First-principles data

When HfCl4 adsorbed on a full inhibitor layer of butanethiol (bound by BuSH + OH* → C4H9S* + H2O; 5.6 per nm²) on Cu2O(100) with 5.6 bridging OH/nm² (model of native copper oxide) (1.43 nm² cell) is calculated with rev-vdW-DF2//r2SCAN+rVV10 (remark: not checked against measurements), the adsorption energy for molecular (undissociated) adsorption, negative if favourable is -0.28 eV.
When interstitial O at the Si-terminated NiSi2(111)–Ta-terminated WC-type TaN(0001) coincidence boundary (one solute atom per 0.88 nm², matched at 7:12 surface cells, rotated by 10.9°, TaN strained by -1% and -1%) is calculated with RPBE (remark: the same calculation in r2SCAN missed its lab check; an idealized interface, with no sites tried inside the TaN; the conductor would break within itself first), the ΔW_sep per solute atom (Rice-Wang), solute on the NiSi2 fracture surface, negative for embrittlement is 0.49 eV.
When the gas-phase dissociation TiF(NH2) → Ti(NH2) + F is calculated with r2SCAN-D4//ωB97X-D3(BJ) (remark: not checked against measurements), the D_0 is 6.52 eV.
We ran PBE0-D3(BJ)//ωB97X-D3(BJ) on the gas-phase dissociative ionization e⁻ + Si(NMe2)(OMe)3 → Si(NMe2)(OMe)2⁺ + OCH3 + 2 e⁻ (remark: not checked against measurements) and found that its minimum energy thermochemically required for the reaction at 0 K is 10.66 eV.
We ran r2SCAN+rVV10//rev-vdW-DF2 on the decomposition of surface-bound CH3CHCH to surface-bound CH3CCH and hydrogen adatom on Ru(10-11) (remark: the same calculation in rev-vdW-DF2 missed its lab check) and found that its forward activation barrier from the adsorbed reactant is 0.18 eV.
We ran PBEsol + non-self-consistent spin-orbit coupling on rescaled r2SCAN geometries on niobium disilicide (P6_222) (remark: not checked against measurements) and found that its bulk Sharvin conductance per unit area in the [11-20] direction at 300 K is 0.360 ×10¹⁵ S/m².
When TaP (I41md) is calculated with rev-vdW-DF2, the top of the phonon spectrum, neglecting LO/TO splitting is 427 cm^-1, the zero-point vibrational energy (ZPVE) is 0.047 eV/atom and the molar vibrational entropy at 298 K (per mole of formula units) is 49.8 J/(mol K).
We ran LDA on layered hexagonal GaN doped with 8.33 cat% Sc, held flat (clamped to the wurtzite phase's (0001) plane at +2% biaxial strain, one quasi-random Ga44Sc4N48 cell) (remark: not checked against measurements) and found that its a-axis length is 3.244 angstrom and its unit-cell edge c is 4.779 angstrom.
When a complex of Ge incorporated on the Si sublattice and a N vacancy in β-silicon nitride (charge 0, spin 1/2, on the N site with 3 Si at a mean 1.73 Å, about Cs symmetry, nucleus: N with 3 Si at 1.71 to 1.72 Å, 4.69 Å from the atom with the most spin) is calculated with r2SCAN on HSE06 geometries, the ¹⁴N NQCC is -1.99 MHz and the Voronoi spin population of the atom is 0.084 electrons.
When P substituting for Al at the coincidence interface of Al3Sc(111) with two sheets of graphene (one solute atom per 0.87 nm², matched at 3:16 surface cells, rotated by 30°, graphene strained by 1.8% and 1.8%) is calculated with rev-vdW-DF2 (remark: the same calculation in r2SCAN missed its lab check; an idealized interface, with no sites tried inside the graphene), the ΔW_sep per solute atom (Rice-Wang), solute on the Al3Sc fracture surface, negative for embrittlement is 0.00 eV.
We ran rev-vdW-DF2 on a layer of adsorbed SiF on Si-terminated ZrSi2(021) (lattice parameters c < a < b) (0.92 nm² cell) (remark: the surface itself rearranges) and found that its work function Φ at 12.0 nm⁻² is 6.49 eV and its adsorbate Bader charge, averaged over the adlayer, at 12.0 adsorbates/nm² is -0.12 e.
When the reaction ScCl* + F* + HCl(g) → ScCl2* + HF(g) at a top Sc atom (originally bonded to 6 F) on ScF3(100) surface at a six-coordinate site (1.62 nm² cell) is calculated with RPBE//r2SCAN+rVV10 (remark: not checked against measurements), the ΔE of ligand uptake is 0.61 eV.